{"formula": "Pb4GaSb3O13", "sg": "R3m", "xc": "r2SCAN", "electron effective mass [m_e]": 0.29}
{"formula": "ThSrRb2Se4", "sg": "P2/m, #10", "xc": "r2SCAN+rVV10", "electron effective mass [m_e]": 0.79}
{"formula": "Ba3Te2S", "sg": "Immm, #71", "xc": "r2SCAN+rVV10", "electron effective mass [m_e]": 0.43}
{"formula": "Co2BaCs2O6", "sg": "C2/m, #12", "xc": "r2SCAN+U", "electron effective mass [m_e]": 7.70}
{"formula": "EuLiCs2Br6", "sg": "Fm-3m, #225", "xc": "r2SCAN+rVV10", "electron effective mass [m_e]": 12.00}
{"formula": "TbCeNa2Se4", "sg": "P2/m, #10", "xc": "r2SCAN+rVV10", "electron effective mass [m_e]": 0.81}
{"formula": "Na2RbPS4", "sg": "P-421c, #114", "xc": "r2SCAN+rVV10", "electron effective mass [m_e]": 0.71}
{"formula": "V2MgO4", "sg": "P1, #1", "xc": "r2SCAN+U", "electron effective mass [m_e]": 4.60}
{"formula": "Y3LaS6", "sg": "P21/m, #11", "xc": "r2SCAN", "electron effective mass [m_e]": 0.76}
{"formula": "Hf3NaCs4H2F19", "sg": "P21/m, #11", "xc": "r2SCAN", "electron effective mass [m_e]": 5.10}
{"formula": "Li4MnTaO6", "sg": "C2", "xc": "r2SCAN+U", "electron effective mass [m_e]": 2.70}
{"formula": "Co2HgS4", "sg": "Fd-3m, #227", "xc": "r2SCAN", "electron effective mass [m_e]": 0.58}
{"formula": "C7H3Li2NO4", "sg": "C2/c, #15", "xc": "r2SCAN+rVV10", "electron effective mass [m_e]": 6.00}
{"formula": "RbKSiSe3", "sg": "C2/m", "xc": "r2SCAN+rVV10", "electron effective mass [m_e]": 0.88}
{"formula": "IrPr3O7", "sg": "Cmcm, #63", "xc": "r2SCAN", "electron effective mass [m_e]": 3.50}
{"formula": "CdCl2", "sg": "R-3m", "xc": "r2SCAN+rVV10", "electron effective mass [m_e]": 0.38}
{"formula": "Cs2TeAt6", "sg": "Fm-3m", "xc": "r2SCAN+rVV10", "electron effective mass [m_e]": 0.18}
{"formula": "Ti20Ba3O40", "sg": "C2/m, #12", "xc": "r2SCAN+U", "electron effective mass [m_e]": 12.00}
{"formula": "Co2La2O3Se2", "sg": "I4/mmm, #139", "xc": "r2SCAN", "electron effective mass [m_e]": 8.50}
{"formula": "C13H7ClN2O2", "sg": "P-1, #2", "xc": "r2SCAN+rVV10", "electron effective mass [m_e]": 6.30}
{"formula": "K2Ag2GeS4", "sg": "Fddd", "xc": "r2SCAN", "electron effective mass [m_e]": 0.32}
{"formula": "Nb3O7F", "sg": "Cmmm, #65", "xc": "r2SCAN", "electron effective mass [m_e]": 0.51}
{"formula": "potassium manganese trichloride", "sg": "P4/mbm, #127", "xc": "r2SCAN+U", "electron effective mass [m_e]": 1.10}
{"formula": "NpY2Rb2Se6", "sg": "C2/m, #12", "xc": "r2SCAN+rVV10", "electron effective mass [m_e]": 6.10}
{"formula": "ZnCu2SiSe2S2", "sg": "C2, #5", "xc": "r2SCAN", "electron effective mass [m_e]": 0.20}
{"formula": "Gd2PbI2", "sg": "P-3m1, #164", "xc": "r2SCAN+rVV10", "electron effective mass [m_e]": 0.35}
{"formula": "calcium chloride hydroxide", "sg": "P3m1, #156", "xc": "r2SCAN+rVV10", "electron effective mass [m_e]": 0.44}
{"formula": "C14H14N2Na2O5", "sg": "Pc, #7", "xc": "r2SCAN+rVV10", "electron effective mass [m_e]": 6.90}
{"formula": "Ca3OTe2", "sg": "C2/c, #15", "xc": "r2SCAN+rVV10", "electron effective mass [m_e]": 0.97}
{"formula": "NpBiRb2Te4", "sg": "P2/m, #10", "xc": "r2SCAN+rVV10", "electron effective mass [m_e]": 0.31}
{"formula": "Cs2RbKTe2O6", "sg": "P-3m1, #164", "xc": "r2SCAN", "electron effective mass [m_e]": 1.50}
{"formula": "YCsGe2Cl8", "sg": "P-1, #2", "xc": "r2SCAN+rVV10", "electron effective mass [m_e]": 1.20}